Computed values

At the r²SCAN level, Al7Fe2MgLa (Pbam) shows an average net Bader charge per La atom of 1.23 e, an average net Bader charge per Mg atom of 1.55 e, an average net Bader charge per Fe atom of -3.71 e and an average net Bader charge per Al atom of 0.66 e.